Simulation summary

gaseous SiH3(OEt)⁺, doublet, cation of: ethoxysilane / ωB97X-D3(BJ) / energy of zero-point vibrations 2.551 eV